First-principles data

formula, system, theory, remark, result
Si substituting for C close to the interface between SiO2 and 4H-SiC(1-100), "in 4H-SiC, d = 5.6 Å from interface 2, site CN = 4 (Si)", HSE06, one site in one model, "net spin moment (charge state +1) 1 μB; length of the Si atom's shortest bond, to Si (charge state +1) 2.168 Å; intrinsic atomic orbital (IAO) charge of the Si atom (charge state +1) -0.11 e; largest Hirshfeld spin of one atom, on Si (charge state +1) 0.23 μB"
lone H atom on monolayer h-BN (free-standing) with an SW (5-7-7-5) defect, "final site on arrival from beneath the relaxed defect, whose faces are inequivalent and one called upper", rev-vdW-DF2 on r2SCAN+rVV10 geometries, the atom heals the defect, net spin moment 1 μB
"near-interface Ge vacancy, SiO2 on relaxed (001) Si0.25Ge0.75", "3.3 Å from interface 2 on the Si0.25Ge0.75 side, at a site with 3 Ge and 1 Si nearest neighbours", HSE06, one site in one model, "net spin moment (charge state 0) 0.00 μB; shortest distance across the vacancy, Ge-Ge (charge state 0) 2.80 Å"
Zn replacing Al near the interface of an amorphous Al2O3 layer on amorphous InGaZnO4, "interface 1, depth 5.0 Å into a-Al2O3, 5 oxygen neighbors", HSE06, one site in one model, "net spin moment (charge state 0) 1 μB; length of the Zn atom's shortest bond, to O (charge state 0) 1.922 Å; intrinsic atomic orbital (IAO) charge of the Zn atom (charge state 0) 1.57 e; largest Hirshfeld spin of one atom, on O (charge state 0) 0.77 μB"
defect complex V_O + 2 F near the heterointerface of an amorphous ZrO2 film on amorphous Al2O3, "in the amorphous Al2O3, 0.1 Å away from interface 1", HSE06, one site in one model; its depth differs with its charge, "net spin moment (charge state +1) 1 μB; largest Hirshfeld spin of one atom, on O (charge state +1) 0.52 μB"
F-decorated As vacancy near the Al2O3 interface on the In-terminated InAs(001) surface, "distance into InAs from interface 1: 2.0 Å (upper cation-terminated (001) face of InAs, Al2O3 overlayer)", HSE06, one site in one model; its depth differs with its charge, "net spin moment (charge state +2) 0.00 μB; length of the F atom's shortest bond, to In (charge state +2) 2.205 Å; intrinsic atomic orbital (IAO) charge of the F atom (charge state +2) -0.56 e"
an O vacancy near the interface of SiO2 on Ge(001), "0.4 Å into the Ge from interface 2, at a site bonded to 2 Ge", HSE06, one site in one model, "net spin moment (charge state -2) 0.00 μB; shortest distance across the vacancy, Ge-Ge (charge state -2) 4.16 Å"
Si vacancy with added 2 H near the interface of HfO2 on Si(001), "d = 3.1 Å into Si, interface 1: upper Si(001)/HfO2", HSE06, one site in one model, "net spin moment (charge state -1) 1 μB; largest Hirshfeld spin of one atom, on Si (charge state -1) 0.27 μB"